Compound & Symmetry & Functional & Remark & E_f [eV atom⁻¹] & lab value \\
\hline
RbKS & Pnma & r2SCAN meta-GGA & - & -1.26 & - \\
MoPbO4 & P213, No. 198 & GAM & - & -1.64 & MoPbO4 (wulfenite, I41/a): formation enthalpy -1051.9 kJ/mol (298.15 K) \\
CaCuAg & Imma, No. 74 & HSE06 hybrid DFT & doubtful: it includes the strain energy of another functional's geometry & -0.12 & - \\
NaCaP & F-43m, No. 216 & PET-OMat-S (machine-learned potential) & - & -0.83 & - \\
SrGe2Bi & P4/mmm, No. 123 & GGA-PBEsol & - & -0.27 & - \\
Mg2LaBiO6 & R-3, No. 148 & HSE06 hybrid DFT & - & -2.19 & - \\
MgSO4 & Cmcm, No. 63 & r²SCAN+D4 & doubtful: it includes the strain energy of another functional's geometry & -2.24 & formation enthalpy -1284.9 kJ/mol (298 K) \\
Zr4CN2 & I-4m2, No. 119 & HSE06 hybrid DFT & - & -1.37 & - \\
AgCa2Br5 & C2/c, No. 15 & PET-OMat-S (machine-learned potential) & - & -1.70 & - \\
YAlH6 & R-3m, No. 166 & HSE06 hybrid DFT & doubtful: it includes the strain energy of another functional's geometry & -0.17 & - \\
Ag2Cu2TiSe4 & I-42m, No. 121 & MACE-MPA-0 (machine-learned potential) & - & -0.48 & - \\
Au2SnSb & R-3m, No. 166 & DFT-LDA & - & -0.11 & - \\
ScZnCoGa & F-43m, No. 216 & HSE06 hybrid DFT & - & -0.13 & - \\
SiGe3S4Se4 & P1 & PET-OMat-S (machine-learned potential) & - & -0.35 & - \\
Al5P2As3 & C2, No. 5 & r2SCAN meta-GGA & - & -0.68 & - \\
Zr5Ir & Cmmm, No. 65 & GGA-PBEsol & - & -0.26 & - \\